Calculated properties

Crystal; Space group; Functional; Cell volume per atom [A^3/atom]
Y2RhAg; P4/mmm; DFT (r2SCAN); 21.9